We ran LDA on W3S2 in I4/mmm and found that its heat of formation is -0.17 eV/atom. We ran MS-PBEl on SbAl4N2As3 in I-4m2 and found that its heat of formation is -0.34 eV/atom. When Fe<sub>5</sub>Pt<sub>2</sub>PdNi<sub>2</sub> in P4/mmm, tetragonal is calculated with MACE-MPA-0 (machine-learned potential), the heat of formation is -0.10 eV/atom. When TiCoGe in P6<sub>3</sub>mc, hexagonal is calculated with TM, the heat of formation is -0.64 eV/atom. When Sb<sub>2</sub>SeO<sub>6</sub> in Ccce, orthorhombic is calculated with LDA (remark: doubtful: it includes the strain energy of another functional's geometry), the heat of formation is -1.17 eV/atom. We ran RPA@PBEsol on NiCuAl<sub>2</sub> in P4/mmm, tetragonal (remark: doubtful: it includes the strain energy of another functional's geometry) and found that its heat of formation is -0.43 eV/atom. When Ti2SiMoC4 in P3m1 is calculated with PBEsol, the heat of formation is 0.06 eV/atom. We ran TM on In2TiF6 in P-3m1 (remark: doubtful: it includes the strain energy of another functional's geometry) and found that its heat of formation is -2.68 eV/atom. When Ag2Al3 in I4/mmm is calculated with PET-OMat-S (machine-learned potential), the heat of formation is 0.02 eV/atom. When Ti<sub>4</sub>N in Cmce, orthorhombic is calculated with MACE-MPA-0 (machine-learned potential), the heat of formation is -0.78 eV/atom. We ran WC on MgSn<sub>3</sub>C in Pm-3m, cubic and found that its heat of formation is 0.71 eV/atom. When TaW<sub>2</sub>S<sub>2</sub>Se<sub>4</sub> in P3m1, trigonal is calculated with r2SCAN (remark: doubtful: it includes the strain energy of another functional's geometry), the heat of formation is -0.81 eV/atom. We ran PBEsol on Hf<sub>3</sub>ZrC<sub>3</sub>N in Amm2, orthorhombic and found that its heat of formation is -1.28 eV/atom. When La<sub>2</sub>Pd<sub>6</sub>In in P-3m1, trigonal is calculated with PBEsol, the heat of formation is -0.72 eV/atom. We ran HSE06+D3(BJ) on C10H12N2O4 in P-1 and found that its heat of formation is -0.40 eV/atom. When MgInSnP in P4mm, tetragonal is calculated with PBEsol, the heat of formation is -0.09 eV/atom.